Calculated properties

PBEsol predicts that ordered Hg₀.₇₅Zn₀.₂₅Se₀.₂₅Te₀.₇₅ in Cm (remark: without LO-TO splitting) has a highest Γ-point phonon frequency of 187 cm-1. HSE06 gives Ta₂HfW₅ in P4̄m2 (remark: without LO-TO splitting) a highest Γ-point phonon frequency of 206 cm-1.